Simulation summary

| crystal | space group | case | method | change in relaxed work of separation per H atom (bulk-to-surface segregation energy, negative if embrittling) [eV] | relative change in relaxed W_sep vs. the pure crystal [%] |
|---|---|---|---|---|---|
| Mo | Im-3m | cleavage through a sheet of interstitial H in the (110) plane, 3.56 H per nm² or 1 per 4 primitive cells of the plane, neutral cell, cut between atomic planes 2.23 Å apart | r²SCAN+rVV10 on r²SCAN geometries | -1.40 | -11.9 |